Calculated properties

GaAlS3 (Cc, No. 9), biaxially strained by +0.75% in the (001) plane / GGA-PBE / hole mass (harmonic mean over directions) 1.474 m_e